CsRbS [R-3m] | TASK (remark: doubtful) | hole effective mass (harmonic mean over directions) 3.219 m_e